Computed values

compound; space group; system; theory; remark; result; experiment
Sc6Sb2PS3; C2/m; -; rev-vdW-DF2; doubtful: it includes the strain energy of another functional's geometry; formation energy -1.58 eV per atom; -
NaCrTiS4; Cm; at 10 GPa; HSE; -; volume 17.0 Å³ per atom; -
ZnGa2Se3S; Cm; -; HSE; -; volume 23.5 Å³ per atom; -
calcium magnesium selenide (Ca3MgSe4); P-43m; -; HSE; doubtful: it includes the strain energy of another functional's geometry; energy of mixing from MgSe and CaSe in the F-43m structure 21.32 meV/atom; -
intermetallic NbIn3; I4/mmm; -; BEEF-vdW; -; lowest optical phonon at the zone centre (negative if imaginary) 83.00 cm⁻¹; -
B6P; R-3m; at p = 10 GPa; GGA-PBEsol; -; calculated band gap 2.38 eV; B6P (boron carbide type, R-3m) at ambient pressure: band gap = 3.3 eV (300 K, indirect, E perpendicular to c, optical absorption)
Pb7SnTe8; P4/mmm; -; GGA-PBEsol; -; "shear modulus (Hill average) 27.51 GPa; Young's modulus (Hill average) 68.64 GPa; elastic constant C11 126.8 GPa; elastic constant C12 5.59 GPa; elastic constant C13 3.92 GPa"; -
cadmium strontium tungsten oxide (Cd2SrWO6); C2/m; -; r²SCAN; -; electron effective mass 0.65 electron masses; -
GaAl2N2P; I-4m2; -; GGA-PBEsol; -; "elastic constant C33 184.4 GPa; elastic constant C44 91.72 GPa; Poisson's ratio (Hill average) 0.295; Vickers hardness (empirical estimate) 10.17 GPa; longitudinal speed of sound in a polycrystal 7.887 km/s; transverse speed of sound in a polycrystal 4.255 km/s"; -
titanium molybdenum sulfide (TiMoS4); R3m; -; DFT-LDA; -; volume 17.0 Å³ per atom; -
rubidium magnesium antimonide (RbMg4Sb3); P4/mmm; at p = 8 GPa; HSE; -; calculated smallest direct gap 0.881 eV; -
Cs2SeI4; I4/mmm; -; GGA-PBEsol; -; "lowest optical phonon at the zone centre (negative if imaginary) 14.37 cm⁻¹; mean electronic relative permittivity 4.055; long-wavelength refractive index (mean over directions) 2.014"; -
barium magnesium thallium chloride (BaMgTl2Cl6); R-3; -; GAM; -; formation energy -1.70 eV per atom; -
Ag2Zn2AlGaTe6; P1; -; GGA-PBEsol; -; "transverse speed of sound in a polycrystal 1.836 km/s; elastic Debye temperature 198.8 K"; -
potassium bismuth fluoride (KBiF4); I41/amd; -; SevenNet-l3i5 (machine-learned potential); -; volume 16.7 Å³ per atom; -
CrB-type YSi; -; uniaxial [100] strain of +1.6%, laterally clamped; r²SCAN; without LO-TO splitting; highest zone-center phonon 332 cm⁻¹; -
ordered Zn2Sn0.5Ge0.5O4; C2/m; -; r²SCAN+D3(BJ); -; formation energy -1.67 eV per atom; -
LiScSe2; P-3m1; -; GGA-PBEsol; -; "elastic constant C13 17.13 GPa; elastic constant C33 87.12 GPa; elastic constant C44 28.06 GPa; Poisson's ratio (Hill average) 0.215; longitudinal speed of sound in a polycrystal 4.652 km/s; transverse speed of sound in a polycrystal 2.803 km/s"; -
lanthanum tin oxide (La3SnO); Pm-3m; under biaxial strain of +1.6% in the (001) plane; OFR2; -; volume 25.6 Å³ per atom; -
Ba3GeSe5; I4/mcm; -; r²SCAN; -; volume 31.1 Å³ per atom; -
ordered SrGa1.5Al2.5; P-4m2; -; HSE; doubtful: it includes the strain energy of another functional's geometry; formation energy -0.34 eV per atom; -
ordered Sn0.75Ge0.25O2; P-4m2; at p = 2.5 GPa; r²SCAN+SOC; -; calculated smallest direct gap 2.511 eV; -
scandium calcium bismuth oxide (ScCa2BiO6); R3; -; HSE; -; calculated band gap 3.88 eV; -
intermetallic Zr3Co4Zn; R-3m; -; r²SCAN; -; magnetic moment 0.29 μB per atom; -